Computed values

| Crystal | Space group | System | Theory | Onset energy of strong light absorption (abs. coeff. 10/μm) [eV] | R(589 nm) [%] | Real refractive index (589 nm) | 589 nm extinction coefficient | Real refractive index (193 nm) | 193 nm extinction coefficient | experiment |
|---|---|---|---|---|---|---|---|---|---|---|
| ZnGeO3 | Pnma | - | r²SCAN | 4.336 | 12.52 | 2.095 | 0.000 | 2.390 | 0.511 | - |
| Cd4Hf3O12Sn | P-1, no. 2 | -3% uniaxial strain along [001] | HSE06 | 5.073 | 11.91 | 2.054 | 0.000 | 2.563 | 0.427 | - |
| H2LuO2S2Y | Pm, no. 6 | - | DSH | 5.375 | 12.60 | 2.101 | 0.000 | 2.887 | 0.864 | - |
| coesite (O2Si) | C2/c, no. 15 | -1% biaxial strain in the (100) plane | HSE06 | 9.428 | 4.679 | 1.552 | 0.000 | 1.651 | 0.000 | unstrained O2Si (coesite, C2/c): refractive index 1.59 (at 589 nm, mean index) |
| ordered Cs0.25Rb0.25K0.5SrBi | I4mm, no. 107 | - | WC | 1.722 | 36.14 | 3.728 | 0.997 | 0.722 | 1.046 | - |
| Cd2MgWO6 | P21/c | - | AK13 | 3.510 | 16.29 | 2.354 | 0.000 | 1.447 | 0.712 | - |
| Ag6O7Si2 | P2/c, no. 13 | +1.5% uniaxial strain along [010] | GW (G0W0 from PBEsol) | 2.605 | 17.72 | 2.445 | 0.134 | 2.023 | 0.841 | - |
| LaNa3S3 | R-3 | - | r2SCANh | 4.463 | 12.45 | 2.090 | 0.000 | 1.920 | 1.107 | - |